Relaxed structures from a DFT study of the gas-phase abstraction Ru(cod)(CO)3 + O → Ru(cyclo[CH2CH2CHCHCH2CHCHCH])(CO)3 + OH; cod: 1,5-cyclooctadiene

They can include metastable forms and fragments. Learned potentials proposed many of the starting structures.

The products' complex (11 C, 12 H, 4 O and 1 Ru atoms, triplet), relaxed in ωB97X-D3(BJ):
28
pbc="F F F"
Ru 1.664 0.154 0.372
C -0.162 -1.632 -0.164
H 0.617 -2.366 0.06
C -0.093 -1.014 -1.367
H 0.73 -1.331 -2.019
C -1.077 -0.091 -2.041
H -1.598 -0.696 -2.807
H -0.516 0.665 -2.613
C -2.135 0.609 -1.171
H -2.749 1.229 -1.844
H -2.819 -0.138 -0.746
C -1.586 1.49 -0.082
H -1.516 2.561 -0.3
C -1.19 1.077 1.192
H -0.924 1.881 1.888
C -1.109 -0.213 1.705
H -0.803 -0.319 2.747
H 2.356 -1.123 2.491
C -1.227 -1.493 0.914
H -2.229 -1.6 0.469
H -1.101 -2.333 1.607
C 1.466 1.494 -0.952
O 1.368 2.323 -1.737
C 2.427 1.412 1.56
O 3.01 2.112 2.254
C 3.248 -0.572 -0.45
O 4.297 -0.846 -0.813
O 1.65 -1.239 1.847

The reactants' complex (11 C, 12 H, 4 O and 1 Ru atoms, triplet), relaxed in ωB97X-D3(BJ):
28
pbc="F F F"
Ru 1.145 1.297 -0.395
C -0.681 -0.187 -1.562
H -0.493 0.349 -2.498
C -1.409 0.466 -0.618
H -1.741 1.477 -0.878
C -2.013 -0.135 0.637
H -2.391 -1.138 0.396
H -2.903 0.459 0.898
C -1.11 -0.2 1.887
H -1.589 -0.868 2.626
H -1.094 0.791 2.367
C 0.32 -0.633 1.669
H 1.052 -0.18 2.346
C 0.782 -1.524 0.778
H 1.863 -1.685 0.739
C -0.043 -2.315 -0.206
H -1.018 -2.565 0.232
H 0.46 -3.277 -0.389
C -0.219 -1.622 -1.57
H 0.739 -1.645 -2.112
H -0.934 -2.201 -2.182
C 1.261 2.592 -1.82
O 1.527 3.405 -2.577
C 0.184 2.526 0.733
O -0.373 3.273 1.397
C 2.775 1.632 0.555
O 3.785 1.924 1
O 2.117 -0.014 -1.451
